1. LuCd3 in Cmcm: DFT-r2SCAN states at the Fermi level 0.38 per eV per atom
2. Ag4Au4In3 in Immm: DFT-r2SCAN interband ε2 (3 eV) 6.2, interband ε2 (5 eV) 3.8
3. orthorhombic Ga$_2$CuLa in Cmcm, orthorhombic: DFT-r2SCAN states at the Fermi level per eV per atom of its element (La 5d) 0.51, states at the Fermi level per eV per atom of its element (La 4f) 0.057, states at the Fermi level per eV per atom of its element (Cu 3d) 0.10, states at the Fermi level per eV per atom of its element (Ga 4s) 0.031, states at the Fermi level per eV per atom of its element (Ga 4p) 0.23
4. triclinic C$_2$H$_{20}$CuLi$_2$N$_6$O$_{22}$P$_6$ in P$\bar{1}$, triclinic: r²SCAN+U+rVV10 field gradient Vzz (Li) 0.093 ×10²¹ V/m², field gradient's asymmetry (Li) 0.82, quadrupole coupling size (Li) 0.090 MHz, highest NQR line (Li) 0.050 MHz, field gradient Vzz (Cu) -22.6 ×10²¹ V/m², field gradient's asymmetry (Cu) 0.91
5. monoclinic Hf$_4$CO in P2$_1$/c, monoclinic: DFT-r2SCAN field gradient Vzz (C) 0.67 ×10²¹ V/m², field gradient's asymmetry (C) 0.49, field gradient Vzz (O) 0.48 ×10²¹ V/m², field gradient's asymmetry (O) 0.77, quadrupole coupling size (O) 0.296 MHz, highest NQR line (O) 0.081 MHz
6. orthorhombic SnO$_2$ in Pbcn, orthorhombic: DFT-r2SCAN mean electron mass 0.22 electron masses [measured: SnO2 (P42/mnm): electron mass = 0.3 m_e (density-of-states)]
7. tetragonal SnIn$_2$Se in I$\bar{4}$2d, tetragonal: r²SCAN+rVV10 bulk modulus 43 GPa
8. tetragonal Mn$_2$YBaS$_5$ in P4/mmm, tetragonal: DFT-r2SCAN daylight through a 10 nm film 72 %, width of hyperbolic range 0.72 eV, mean interband ε2 from 800 to 2500 nm 0.24
9. tetragonal PdRhLaSbAs in P4/nmm, tetragonal: DFT-r2SCAN plasma frequency 4.29 eV, rms Fermi velocity 6.14 ×10⁵ m/s, resistivity times mean free path 17.1 ×10⁻¹⁶ Ω m², lowest plasma frequency 3.68 eV, highest plasma frequency 4.56 eV, resistivity times mean free path along best axis 15.2 ×10⁻¹⁶ Ω m²
10. trigonal NbTi$_3$C$_2$P$_2$ in P3m1, trigonal: DFT-r2SCAN band centre from the Fermi level (filled shells, P 3p) -3.42 eV
11. tetragonal Co$_2$Ba$_4$S$_4$I$_5$ in I4/m, tetragonal: r²SCAN+rVV10 shifted to the HSE06 gap theoretical onset above band gap 0.68 eV, onset of direct absorption at 10 per μm 2.74 eV, direct absorption at 589 nm 0.16 per μm, efficiency of an ideal solar cell 0.5 μm thick by direct absorption 11.1 %
12. rhombohedral C$_8$H$_{24}$As$_6$BiN$_2$RbS$_{12}$ in R$\bar{3}$, rhombohedral: r²SCAN+rVV10 volume 14 Å³ per atom
13. tetragonal PtNi$_2$ in I4$_1$/amd, tetragonal: DFT-r2SCAN magnetisation 0.66 T, spin polarisation at Fermi level -80 %
14. orthorhombic Zr$_2$Hf in Cmcm, orthorhombic: DFT-r2SCAN states at the Fermi level per eV per atom of its element (Hf 5d) 0.63, states at the Fermi level per eV per atom of its element (Zr 4d) 0.67
15. K2LiOCl in P4/mmm: r²SCAN + SOC r2SCAN gap with the coupling 2.81 eV
16. cubic SnInRh in F$\bar{4}$3m, cubic: DFT-r2SCAN mean Bader charge (Rh) -1.02 e, mean Bader charge (In) 0.59 e, mean Bader charge (Sn) 0.43 e